DFT results

| Crystal | Space group | Theory | Intraband plasma frequency for b-axis polarisation [eV] | Unscreened plasma frequency along c [eV] | Maximum plasma frequency over all directions [eV] |
|---|---|---|---|---|---|
| LuSe2S | #63 | r2SCAN+rVV10 | 0.34 | 8.93 | 8.93 |